{"compound": "Rb4AuO", "space_group": "Cmcm, orthorhombic", "method": "r2SCAN+rVV10", "interband ε2 (3 eV)": 0.73, "interband ε2 (5 eV)": 2.7}
{"compound": "Cs2TiO3", "space_group": "Cmcm, orthorhombic", "method": "DFT-r2SCAN", "hole mass (along a) [m_e]": 7.4, "hole mass (along b) [m_e]": 10, "hole mass (along c) [m_e]": 11}
{"compound": "Sr10Ca", "space_group": "C2/m, monoclinic", "method": "DFT-r2SCAN", "resistivity times mean free path along worst axis [×10⁻¹⁶ Ω m²]": 31.9, "spin polarisation of current [%]": 14}
{"compound": "half-Heusler ScRhTe", "method": "DFT-HSE06", "computed least direct gap [eV]": 0.99, "computed band gap with spin-orbit coupling [eV]": 0.91, "computed least direct gap with spin-orbit coupling [eV]": 0.91}
{"compound": "KPuGeO5", "space_group": "C2/c, monoclinic", "method": "r2SCAN+U", "field gradient Vzz (K) [×10²¹ V/m²]": 3.07, "field gradient's asymmetry (K)": 0.54, "quadrupole coupling size (K) [MHz]": 4.48, "highest NQR line (K) [MHz]": 2.34, "field gradient Vzz (Ge) [×10²¹ V/m²]": -1.48, "field gradient's asymmetry (Ge)": 0.49}
{"compound": "TiPdZn2", "space_group": "F-43m, cubic", "method": "DFT-r2SCAN", "interband ε2 (3 eV)": 13, "interband ε2 (5 eV)": 10}
{"compound": "LaCrC", "space_group": "P4/nmm", "method": "r2SCAN+rVV10", "largest spin moment within a sphere [μB]": 1.32}
{"compound": "Gd3TaO7", "space_group": "Cmcm, orthorhombic", "method": "DFT-r2SCAN", "net magnetic moment [μB/atom]": 0.64}
{"compound": "MnCo3", "space_group": "I4/mmm, tetragonal", "method": "DFT-r2SCAN", "mean Bader charge (Mn) [e]": 0.46, "mean Bader charge (Co) [e]": -0.15}
{"compound": "CuS2", "space_group": "C2/m, monoclinic", "method": "DFT-r2SCAN", "formation energy [eV/atom]": -0.17}
{"compound": "Gd2HfN3", "space_group": "P-3m1", "method": "DFT-r2SCAN", "plasma frequency [eV]": 4.74, "rms Fermi velocity [×10⁵ m/s]": 8.16, "resistivity times mean free path [×10⁻¹⁶ Ω m²]": 18.3, "lowest plasma frequency [eV]": 3.52, "highest plasma frequency [eV]": 5.25, "resistivity times mean free path along best axis [×10⁻¹⁶ Ω m²]": 15.2}
{"compound": "Rb4ZnF6", "space_group": "R-3c, rhombohedral", "method": "DFT-r2SCAN", "volume [Å³/atom]": 18.9}